Simulation summary

Calculations on a surface Ru atom (bonded to 9 Ru, and to Ru of the adsorbate; level with the adsorbate-free surface's top heavy atom; one of 3 alike) beside the adsorbed product of the step RuCp2 → Ru(C5H5)* + C5H5* on uncovered (0001) face of ruthenium (surface coverage 0.99 nm⁻²) with r²SCAN ΔSCF on r²SCAN+rVV10 geometries (remark: its lab check passed, but had no case like this; the product may have lower forms) yield a core-level Ru 3d5/2 binding energy (from the Fermi level, calibrated to one measured line) of 279.84 eV, a core-level Ru 3d5/2 binding-energy shift (relative to the substrate's own line) of -0.15 eV, an initial-state part of the Ru 3d5/2 shift (relative to the substrate's own line) of -0.11 eV and a final-state (screening) part of the Ru 3d5/2 shift (relative to the substrate's own line) of -0.04 eV.
With r²SCAN ΔSCF on r²SCAN+rVV10 geometries, we obtain for a Ru atom (in C5H5Ru; bonded to 5 C, and to N of the surface) of the adsorbed product of the step RuCp2 → Ru(C5H5)* + C5H5* on clean TiN(100) (surface coverage 0.86 nm⁻²) (remark: its lab check passed, but had no case like this; its calibration, in a metal, may not carry over; the product may have lower forms; less sure for a transition metal in a compound) a core-level Ru 3d5/2 binding energy (from the Fermi level, calibrated to one measured line) of 279.59 eV.
Calculations on a surface Ru atom (bonded to 6 Al and 4 Ru, and to F of the adsorbate; level with the adsorbate-free surface's top heavy atom) beside intact adsorbed MoF6 on clean RuAl(110) (surface coverage 1.00 nm⁻²) with PBEsol ΔSCF on r²SCAN+rVV10 geometries (remark: its lab check passed, but had no case like this; partly dissociated, with a bond stretched by over 18%; its calibration, in a metal, may not carry over; at best metastable, as a reacted form is lower) yield a core-level Ru 3d5/2 binding energy (from the Fermi level, calibrated to one measured line) of 278.66 eV.
Calculations on a Ru atom (in C6H8Ru; bonded to 4 C, and to O and 3 Mo of the surface) of reacted (benzene)(1,3-cyclohexadiene)ruthenium (split into C6H8Ru (on Mo and O) and C6H6 (with no bond to the surface)) on Mo(110) with one threefold-site O atom per two top-layer Mo atoms (2×1 periodicity) (surface coverage 0.89 nm⁻²) with PBEsol ΔSCF on r²SCAN+rVV10 geometries (remark: its lab check passed, but had no case like this; its calibration, in a metal, may not carry over; other products may be lower; less sure for a transition metal in a compound) yield a core-level Ru 3d5/2 binding energy (from the Fermi level, calibrated to one measured line) of 279.60 eV.
With PBEsol ΔSCF on r²SCAN+rVV10 geometries, we obtain for a Ru atom (in HRu; bonded to H, and to 3 O of the surface) of the adsorbed product of the step O-Ru(C5H5)* + H2 → O-RuH* + CpH (earlier: RuCp2 binds at O-H and loses Cp as CpH) on (101)-oriented α-cristobalite SiO2 with a single-silanol surface concentration of 4.9 × 10¹⁴ cm⁻² (surface coverage 0.61 nm⁻²) (remark: its lab check passed, but had no case like this; its calibration, in a metal, may not carry over; the product may have lower forms; about the mean of a spin-split line; less sure for a transition metal in a compound) a core-level Ru 3d5/2 binding energy (from the vacuum level of the adsorbate-free surface, calibrated to one measured line) of 286.01 eV.